Calculated properties

Q: What does rev-vdW-DF2 give for Cs2AgPbBr5Cl [I4mm] (remark: doubtful: it includes the strain energy of another functional's geometry)?
A: The alloy formation enthalpy from the I4/m parent compounds Cs2AgPbCl6 and Cs2AgPbBr6 is 2.361 meV/atom.

Task: estimate the HSE06 result for PbAgCs2Br3Cl3 [Fmm2] (remark: doubtful: the cell and its end members may not have kept one structure).
Answer: alloy formation enthalpy from the I4/m parent compounds Cs2AgPbCl6 and Cs2AgPbBr6 3.925 meV/atom